DFT results

LaNi3Zn2 (P6/mmm) by r2SCAN meta-GGA => plasma frequency 4.38 eV, r.m.s. Fermi speed 4.93 ×10⁵ m/s, resistivity–mean free path product (ρλ) 13.5 ×10⁻¹⁶ Ω m², lowest Drude plasma frequency 3.38 eV, ħω_p (max) 5.90 eV, resistivity × MFP along the best axis 8.43 ×10⁻¹⁶ Ω m²
In5Sn2Bi4 (P2/m) by r2SCAN+rVV10 => In 5s projected DOS at the Fermi level (states/eV per In atom) 0.090, In 5p projected DOS at the Fermi level (states/eV per In atom) 0.24, Sn 5s projected DOS at the Fermi level (states/eV per Sn atom) 0.075, Sn 5p projected DOS at the Fermi level (states/eV per Sn atom) 0.33, Bi 6s projected DOS at the Fermi level (states/eV per Bi atom) 0.028, Bi 6p projected DOS at the Fermi level (states/eV per Bi atom) 0.37
Ag2AlSbSe4 (P1) by r2SCAN+rVV10 => K/G 3.39, longitudinal acoustic velocity 3.13 km s⁻¹, speed of sound (transverse waves) 1.44 km s⁻¹, average elastic wave velocity vm 1.62 km s⁻¹, Debye temperature TD 165 K, minimum lattice contribution to the thermal conductivity 0.39 W m⁻¹ K⁻¹
Sr2Hf3O8 (C2/m) by r2SCAN shifted to the HSE06 gap => n(589 nm) nearly ⊥ bc 1.84, refractive index n for 589 nm light polarised at 10° to the c axis 1.91, refractive index at 589 nm for light polarized along b 1.92